Calculated properties

With vdW-DF-cx, we obtain for PdIn<sub>2</sub> (space group R3m) a DOS within ~0.2 eV of E<sub>F</sub> of 0.425 states/eV per atom and a mean Fermi velocity ⟨v<sub>F</sub>⟩ of 7.479 10⁵ m/s.

Calculations on CoFe<sub>2</sub>Ni (space group P3m1) (on the lattice of CoPd2Ni) with PBEsol yield a DOS within ~0.2 eV of E<sub>F</sub> of 1.241 states/eV per atom, a mean Fermi velocity ⟨v<sub>F</sub>⟩ of 2.108 10⁵ m/s, a spin polarization near the Fermi level of -72.85 % and a largest local magnetic moment (spin contribution) of 2.693 μ_B.

Calculations on mercury (space group P6/mmm) (+1.6% uniaxial strain along [0001]) with PBE+D3 (remark: doubtful) yield a DOS within ~0.2 eV of E<sub>F</sub> of 0.157 states/eV per atom.

Calculations on V<sub>2</sub>HfSi (space group Fm-3m) with r²SCAN+rVV10 (remark: doubtful) yield a DOS within ~0.2 eV of E<sub>F</sub> of 0.844 states/eV per atom and a mean Fermi velocity ⟨v<sub>F</sub>⟩ of 2.061 10⁵ m/s.

With r2SCAN, we obtain for CoNiSi2 (space group Pmn21) (on the lattice of PtNiSi2) a DOS within ~0.2 eV of E<sub>F</sub> of 0.317 states/eV per atom.

Calculations on NbCo2Pt (space group P4/mmm) with WC yield a DOS within ~0.2 eV of E<sub>F</sub> of 0.538 states/eV per atom, a mean Fermi velocity ⟨v<sub>F</sub>⟩ of 3.045 10⁵ m/s, a spin polarization near the Fermi level of -33.41 % and a largest local magnetic moment (spin contribution) of 0.459 μ_B.

With rVV10, we obtain for CrTi<sub>2</sub>HfN<sub>4</sub> (space group Pmmm) (+1% biaxial strain in the (001) plane) a DOS within ~0.2 eV of E<sub>F</sub> of 0.410 states/eV per atom, a spin polarization near the Fermi level of -7.61 % and a largest local magnetic moment (spin contribution) of 2.027 μ_B.

Calculations on FeCo<sub>3</sub> (space group Cmmm) (-2.4% biaxial strain in the (001) plane) with PBEsol (remark: doubtful) yield a DOS within ~0.2 eV of E<sub>F</sub> of 1.023 states/eV per atom and a spin polarization near the Fermi level of -61.75 %.